SnHfSi2O8 in C2 (on the lattice of SnGeSi2O8) was studied in GGA-PBE (remark: doubtful), where its orientationally averaged effective hole mass (harmonic average) equals 3.485 mₑ.